Simulation summary

second intermediate in the aqueous cleavage of the Si-Ge bond of SiH2(OH)-GeH3 (a cluster model of SiGe) by water, 3 further explicit waters, in pure water, associative path; at this point: with the bond broken and a new group on the center by B3LYP-D4/C-PCM -> length of the Si–Ge bond to the leaving group 4.488 Å
4H-SiC (P63mc), interstitial C next to interstitial O, 4H polytype, charge +2, on the C site with 4 Si at 1.88 to 1.90 Å, atom: C with 2 C at 1.39 to 1.43 Å and 1 Si at 1.75 Å, part of the defect by HSE06 ΔSCF on r2SCAN geometries (remark: such values missed their lab check) -> C 1s core-level binding energy shift relative to the average over C sites in the perfect crystal 2.54 eV
single Ru adatom on Ir-substituted Mo(110) (Ir in 1/4 of the top layer) by GGA-PBEsol (remark: not checked against measurements; the added element's arrangement is assumed) -> minimum activation energy for surface diffusion by hopping 0.880 eV
beta-Si3N4, O incorporated on the N sublattice adjacent to P incorporated on the Si sublattice, charge +1, spin 1/2, on the N site with 3 Si at a mean 1.73 Å, about Cs symmetry, nucleus: Si with 4 N at 1.70 to 1.78 Å, 2.89 Å from the atom with the most spin, mean of 2 alike by DD-PBE0 on HSE06 geometries (remark: this charge is never the stable one) -> local spin population from Voronoi analysis 0.002 electrons
Pca2_1 Hf0.5Zr0.5O2 (101) slab in vacuum (4 cation layers), P_s along c, interleaved Hf and Zr atomic layers, H⁺(ads) on the negative surface and OH⁻(ads) on the positive, 1 each per 37 Å² cell by r2SCAN+rVV10 (remark: not checked against measurements) -> mean cation Bader charge Q_B in cation layer 1 from the positively polarised surface 2.61 e, mean cation Bader charge Q_B in cation layer 2 from the positively polarised surface 2.66 e, mean cation Bader charge Q_B in cation layer 3 from the positively polarised surface 2.67 e, mean cation Bader charge Q_B in cation layer 4 from the positively polarised surface 2.60 e
the reaction H2* + F* → HF* + H* on Si-terminated C54-TiSi2(111) by rev-vdW-DF2 (remark: this method missed its lab check; DFT didn't follow the whole path) -> ΔE‡ from the separately adsorbed reactants 1.11 eV
(11-21) symmetric tilt boundary about the [1-100] axis in hexagonal close-packed Ti by RPBE (remark: not checked against measurements; a lower structure may exist; may depend on the cell's size) -> separation work 3.45 J/m^2
Mg adatom on Mg(0001) by GGA-PBEsol (remark: the same calculation in r2SCAN+rVV10 missed its lab check on metal adatoms) -> E_ads (vs. isolated atom, negative = bound) -0.819 eV